Simulation summary

| formula | space group | case | theory | remark | result |
|---|---|---|---|---|---|
| Ag atom dissolved interstitially in amorphous Ga2O3 | - | EF − E_VBM = Eg/2 | r²SCAN+rVV10 on r²SCAN geometries | not checked against measurements; a learned potential made the glass | energetically favoured charge state 1 e |
| Hf0.5Zr0.5O2 (polar orthorhombic, No. 29) doped with Ge and Ce on 3.12% and 3.12% of the cation sites respectively | - | unstressed, disorder represented by a single Hf15Zr15GeCeO64 quasirandom cell | r²SCAN+rVV10 | - | mass density ρ 8.140 g/cc; effective phonon frequency of the polar modes 304 1/cm |
| gaseous W(CO)5(NMe3) | - | name: pentacarbonyl(trimethylamine)tungsten | binary-encounter-Bethe (BEB) theory on G0W0 levels//ωB97X-D3(BJ) | not checked against measurements | Maxwellian-averaged ionization rate coefficient at an electron temperature of 2 eV 1.8e-15 m³/s; Maxwellian-averaged ionization rate coefficient at an electron temperature of 3 eV 9.4e-15 m³/s; Maxwellian-averaged ionization rate coefficient at an electron temperature of 5 eV 4.8e-14 m³/s; Maxwellian-averaged ionization rate coefficient at an electron temperature of 10 eV 2.3e-13 m³/s |
| polar orthorhombic (space group No. 29) HfO2 with Mg on 3.12% of cation sites, compensating V_O on 1.56% and uncompensated V_O on 1.56% of O sites | - | unstressed, disorder represented by a single Hf31MgO62 quasirandom cell | r²SCAN+rVV10 | - | mass density ρ 10.299 g/cc; effective phonon frequency of the polar modes 311 1/cm |
| HCl adsorbed on a MnP-type RhSi(011) slab (axes b < a < c), Si-terminated and precovered with 8.8 Cl per nm² | - | periodic surface cell of 1.58 square nanometres | r²SCAN+rVV10//rev-vdW-DF2 | the same calculation in rev-vdW-DF2 missed its lab check on clean surfaces; it binds differently on the clean surface | E_ads − E_ads(clean surface), positive if weaker 0.08 eV |
| amorphous oxide of In and Zn in the atomic ratio 1:5 | - | Zn atom (bonded to 4 O; 2.72 Å from the defect) at an O vacancy holding two H (charge +2; as one H on metal and a hydroxyl; the missing O was bonded to 4 Zn; nearest metals Zn at 1.9 Å, Zn at 2.0 Å, Zn at 2.2 Å, Zn at 2.4 Å and Zn at 2.7 Å) | HSE06 on r²SCAN geometries | such values missed their lab check; a learned potential made the glass | zinc-67 quadrupolar coupling C_Q 9.7 MHz |
| HF attack on a Si(OH)2F-OSi(OH)3 cluster representing SiO2 with Si–O bond rupture in aqueous medium | - | explicit solvation by 4 further H2O, 1 mol dm⁻³ etchant, by an associative mechanism | LC-ωPBE-D3(BJ)/SMD//B3LYP-D4 | this method missed its lab check | Gibbs energy of activation at 25 °C taken as the largest increase from the reactants or any preceding minimum 47.4 kJ mol⁻¹; log10 of the reaction rate per bond in 1/s from the Eyring equation at 25 °C with 1 M etchant 4.5 |
| ZrSiO4 | I4_1/amd, No. 141 | He interstitial migration, path: the lowest for long-range travel along one line, charge 0 | hybrid DFT (HSE06) | not checked against measurements | migration barrier 0.05 eV; pressure derivative of the migration barrier, dE_m/dP 0.3 Å^3; rate of change of the diffusion barrier with equibiaxial tensile strain in the (001) plane -10 meV/%; strain derivative of the migration barrier for uniaxial stress along [100] (tensile strain positive) -5 meV/% |
| Ge substituting for Si near the interface of SiO2 on Si3N4 | - | 0.9 Å from interface 2 in a-SiO2, coordinated by 1 N and 3 O | hybrid DFT (HSE06) | one site in one model; this method missed its lab check | 0/-2 CTL referenced to the VBM of amorphous Si3N4 3.21 eV; E_CBM(a-Si3N4) − ε(0/-2) 1.23 eV; 0/-2 CTL referenced to the VBM of amorphous SiO2 5.55 eV; E_CBM(a-SiO2) − ε(0/-2) 1.93 eV |
| bond cleavage in MoO2Br2* forming MoO2Br* + Br* on Si-terminated tetragonal MoSi2(112) after preadsorption of 6.5 Br atoms nm⁻² | - | periodic surface cell of 1.24 square nanometres | harmonic transition-state theory on optB88-vdW//rev-vdW-DF2 | the same calculation in rev-vdW-DF2 missed its lab check on clean surfaces' barriers; the surface itself rearranges; it may split as it lands; the layer has a lower arrangement that the search missed; no saddle, and the path may rise further; may be too fast, as any rise to the separated fragments isn't counted | log10 k_fwd (s⁻¹) at 200 °C 3.7; log10 k_fwd (s⁻¹) at 300 °C 5.2; log10 k_fwd (s⁻¹) at 400 °C 6.3 |
| m-phase Hf0.5Zr0.5O2 (P21/c) with a titanium content of 12.5% of all cations | - | epitaxially strained to the (111) plane of the polar phase at +2% biaxial strain, in its own lowest-energy orientation, single Hf14Zr14Ti4O64 SQS | r²SCAN+rVV10 | - | mass density ρ 7.867 g/cc; effective phonon frequency of the polar modes 324 1/cm |
| Ir(MeCp)(chd) adsorbed on Ir(100) | - | chd: 1,3-cyclohexadiene | detailed balance with unit sticking on optB88-vdW//rev-vdW-DF2 | the same calculation in rev-vdW-DF2 missed its lab check on binding energies; an adsorbate's ring lies on the surface, and has nearly left its metal | log10 of the rate constant for desorption in s⁻¹ at 200 °C -28.2; log10 of the rate constant for desorption in s⁻¹ at 300 °C -19.9; log10 of the rate constant for desorption in s⁻¹ at 400 °C -14.1 |